Calculated properties

At the r²SCAN level, a Zn atom (neighbours O at 1.93, 2.04 and 2.08 Å; H at 1.58 Å; nearest metal Ga at 2.92 Å; 1.58 Å from the defect) at an O vacancy holding one H (charge -1; as H on metal; the missing O was bonded to 2 Ga and 1 Zn; nearest metals Zn at 1.9 Å, Ga at 2.0 Å, Ga at 2.7 Å, Ga at 3.2 Å and In at 3.4 Å) in amorphous multicomponent oxide with In, Ga and Zn cations in a mole ratio of 1:3:2 (remark: such values missed their lab check; a learned potential made the glass; metals trap two of the electrons, and in HSE06 such forms are almost never as stable as charge +1) shows a ⁶⁷Zn C_Q of 26.7 MHz and an electric field gradient asymmetry parameter of 0.75. At the transition-state theory on rev-vdW-DF2//r²SCAN+rVV10 level, the etch step COF2(g) → COF (on 2 Si) + F (on 1 Si) (COF2 breaking its C-F bond) on clean Si(100)-p(2×2) with buckled dimers (1.18 nm² supercell) (remark: not checked against measurements) shows a log10(k/s⁻¹) from the adsorbed state at 25 °C of 6.6, a log10(k/s⁻¹) from the adsorbed state at 250 °C of 9.1 and a log10(k/s⁻¹) from the adsorbed state at 600 °C of 10.5. According to rev-vdW-DF2, the conversion of adsorbed N2H4 and adsorbed chlorine into adsorbed NH2NH and adsorbed HCl on Ni(111) (remark: not checked against measurements) has a ΔEr (each adsorbed species calculated separately) of 1.18 eV. According to HSE06 ΔSCF, an N atom (bonded to 2 Si at 1.69 to 1.72 Å and 1 Ga at 1.91 Å; 0.9 Å into the amorphous Si3N4 from the interface) in a stack of Si3N4 on (1-100) GaN (remark: atoms' shifts narrowly missed their lab check; one small model of the interface; includes this model's interface dipole) has a N 1s BE shift (reference: mean peak position inside the GaN) of -0.83 eV. According to HSE06 on r²SCAN geometries, an In atom (bonded to 5 O; 3.09 Å from the defect) at interstitial H (charge -1; as a hydroxyl; nearest metals In at 2.6 Å, Ga at 2.7 Å, In at 2.7 Å, In at 3.1 Å and Zn at 3.2 Å) in amorphous multicomponent oxide with In, Ga and Zn cations in a mole ratio of 10:1:1 (remark: such values missed their lab check, which had only other elements; a learned potential made the glass; metals trap two of the electrons, and in HSE06 such forms are almost never as stable as charge +1; includes a lasting rearrangement of the glass) has a nuclear quadrupole interaction constant C_Q(¹¹⁵In) of 152 MHz. According to LDA on r²SCAN+rVV10 geometries, Mg-for-Al substitution at the (21-30) 180° domain wall of wurtzite-structure AlN (kinked IDB* (one kink per 2½ cells) advancing by kink motion, -2% biaxial strain in the plane normal to the polar axis, defect charge -1, wall area per defect 81 Å²) (remark: not checked against measurements; uncorrected for its images' field, which can attract the wall) has an abs(E_domain 1 − E_domain 2) of the defect of 0.000 eV. According to PBE0-D3(BJ)//ωB97X-D3(BJ), the gas-phase ionizing electron–WH3 collision yielding H + WH2⁺ + 2e with the ion in a rearranged structure (remark: not checked against measurements) has a 0 K thermochemical threshold energy of 11.12 eV. According to r²SCAN+rVV10, a free-standing (101) film of 12 cation layers cut from polar orthorhombic (Pca21) ZrO2 (polar axis c, with 1 × (OH⁻ added on the positive face and H⁺ added on the negative face) per 37 Å² cell) (remark: not checked against measurements; rough, as the bare film leaves this phase) has a H2O adsorption energy per pair of charges placed on the faces, relative to the clean slab (negative if exothermic) of -3.183 eV. At the r²SCAN+rVV10 level, the band of the antisymmetric deformation of CH3 bonded to N (12 modes per cell) at the reacting site after the step O-H* + Hf(NMe2)4 → O-Hf(NMe2)3* + HNMe2 on (2×1)-reconstructed Ge(100) surface with each dimer capped by one OH and one H and all OH on the same side of the row (1.3 nm² surface cell) (remark: the product may have lower forms) shows an intensity-weighted average harmonic wavenumber of 1480 cm^-1 and a harmonic frequency of the deuterated isotopologue (D replacing H) of 1064 cm^-1. At the r²SCAN level, rock salt Al0.83Sc0.17N with Ga on 33.3% of the cation sites (stress-free, one quasi-random Al24Ga16Sc8N48 cell) (remark: the same calculation in r2SCAN+rVV10 missed its lab check) shows an E − Ewz of 435.5 meV per formula unit. According to r²SCAN, diffusion of the Cu vacancy along the metastable form of the coincidence interface of Al-terminated θ-CuAl2(001) with N-terminated WC-type TaN(0001) (commensurate 3:15 interface supercell, rotated 15°, TaN strained 0.1%/-3.7%) (remark: this method missed its lab check; an idealized interface; the clean interface may be only metastable; a lower structure may exist) has a defect segregation energy, E_seg, from the CuAl2 bulk to the boundary (negative for attraction) of -0.99 eV. At the transition-state theory on HSE06-D3(BJ)//r²SCAN+rVV10 level, the reaction N-H* + PH2(tBu) → N-PH2* + isobutane (PH2(tBu) = (tert-butyl)phosphine) on amorphous Si2N2O functionalized with NH2 at 1.7/nm², OH at 3.4/nm² and NH at 3.4/nm² (at a gas pressure of 10 Pa, in a 1.18 nm² simulation cell) (remark: r2SCAN+rVV10 missed its lab check on sticking probabilities; its edge-sharing tetrahedra may be unusually reactive; one patch of a glass that a learned potential made; the slab has a lower form; with estimated vibrations) shows a common logarithm of the forward reaction rate coefficient (per second, from the adsorbed state) at 250 °C of -19.0. According to r²SCAN+rVV10, one NH3 molecule in hydrogenated a-C containing 36 atom % H (C96H54 supercell) (at one cell's bottleneck, in a ring of 17 C atoms, centred 1.54 Å from the nearest atom of the undisturbed glass, closest contact H to H 1.67 Å, at the transition state) (remark: the glass is a bond-switching model; for the intact gas, which may also react with the glass) has a highest harmonic eigenfrequency of the guest with the glass immobilised of 3620 cm^-1, a 2nd highest guest harmonic frequency in the frozen-host approximation of 3510 cm^-1, a harmonic vibrational frequency of the guest's 3rd highest mode with the glass atoms frozen of 3420 cm^-1, an ω_harm of the guest (4th highest mode, fixed host) of 1660 cm^-1, an ω_harm of the guest (5th highest mode, fixed host) of 1630 cm^-1 and an ω_harm of the guest (6th highest mode, fixed host) of 1180 cm^-1. At the RPBE on r²SCAN geometries level, Bi on Ta's site at the top of the slip by 1/2[1-11] on (110) in Ta in Im-3m (remark: not checked against measurements) shows a segregation energy at the site closest to the fault plane (negative = bound) of -0.149 eV. At the HISS level, a Hf-site vacancy in monoclinic HfO2 in P21/c (total magnetic moment 1 μB for q = -1 and 0 μB for q = -2, metastable configuration at q = -1) (remark: one charge is never the lowest (negative U); the host also self-traps holes; such values missed their lab check) shows a PL FWHM (0 K, hole capture, initial charge -2) of 0.58 eV. According to LDA on r²SCAN+rVV10 geometries, a free-standing (001) slab of monoclinic (P21/c) HfO2 with 6 cation layers (2×1 cell, bare, doped with 2 La for Hf and 1 O vacancy per 53 Å² cell, dopants in the second cation layer) (remark: the same calculation in r2SCAN+rVV10 missed its lab check; the doped film is only metastable with the dopants in the middle) has an energy change on moving La from the middle of the film to the given site (negative if favorable) of -0.470 eV per La. At the HSE06 on r²SCAN geometries level, an O atom (bonded to 3 In and 1 Zn; 3.44 Å from the defect) at interstitial H (charge -1; as a hydroxyl; nearest metals Zn at 2.6 Å, In at 2.7 Å, In at 2.8 Å, Zn at 2.9 Å and In at 3.1 Å) in amorphous In-Zn-O with In:Zn = 2:1 (remark: such values missed their lab check; a learned potential made the glass; it may ionize in a larger cell; metals trap two of the electrons, and in HSE06 such forms are almost never as stable as charge +1) shows a ¹⁷O quadrupolar coupling constant C_Q of 1.55 MHz. At the HSE06 level, C in place of O with additional F near the interface of amorphous SiO2 atop amorphous InGaZnO4 in model 2 (a-InGaZnO4 side of interface 1, d = 2.0 Å) (remark: one site in one model) shows an integrated spin density in charge state +1 of 0.00 Bohr magnetons. According to HSE06 (partly with r²SCAN force constants) + T-matrix and Boltzmann transport, Ta substituting for Si in 3C-SiC in F-43m (+1 charge state, 1 × 10²⁰ defects per cm³, excluding phonon scattering by free carriers) (remark: the same calculation in r2SCAN missed its lab check on dopants that give free carriers; the defect's scattering is probably a little low; from a small supercell, whose images affect the defect strongly) has a κL (300 K, defect IFC perturbation only) of 341 W/(m·K). At the r²SCAN level, Cl on O's site in amorphous In-Ga oxide (In:Ga = 1:1) (at an O site originally bonded to Ga at 1.85 Å, Ga at 1.88 Å, Ga at 2.04 Å, Fermi level at the conduction band minimum, against ½Cl2 and ½O2) (remark: a learned potential made the glass; not checked against measurements; one site in one model; the ion has left its site, so it's more like an interstitial near a neutral vacancy; includes a lasting rearrangement of the glass) shows an E_f (q = -1) of 4.00 eV. According to r²SCAN+rVV10, AlN (wurtzite), Gd content 33.3% of cation sites ((0001) film, biaxial strain ε = -1%, one quasi-random cation arrangement in an Al32Gd16N48 cell) (remark: not checked against measurements) has a clamped static relative permittivity perpendicular to the c axis of 10.82 and a κ33 (static, fixed strain) of 13.20. According to B3LYP-D4/C-PCM, the aqueous oxidation of the Si-Ge bond of SiH3-GeH3 (a cluster model of SiGe) by peracetic acid (3 further explicit waters, etchant at 1 mol/L, one-step oxidation) (remark: this method missed its lab check; ωB97M-V's barriers for Ge and SiGe are far above those from measured etch rates) has a Gibbs free energy increase at 25 °C between the two points that define the ωB97M-V barrier of 103.0 kJ mol⁻¹. At the PBEsol on r²SCAN+rVV10 geometries level, a suspended 6-cation-layer-thick TiO2 membrane cut parallel to the (112) plane of anatase (I41/amd) (clean film held at -2% biaxial lattice strain) (remark: not checked against measurements) shows a specific surface energy (mean of both faces, relative to the equally strained crystal) of 0.94 J/m2 and a size of the vacuum-level shift from one face to the other of 0.00 eV. At the PBEsol level, Ni11 Zr9 in I4/m (at the r2SCAN equilibrium geometry) shows an a-axis ρ₀λ figure of merit in the constant-mean-free-path approximation of 23.2 ×10⁻¹⁶ Ω m², a ρλ along the c axis at constant λ of 26.6 ×10⁻¹⁶ Ω m² and a ρ×λ figure of merit (constant mean free path, from the isotropic average of the conductivity tensor) of 24.3 ×10⁻¹⁶ Ω m².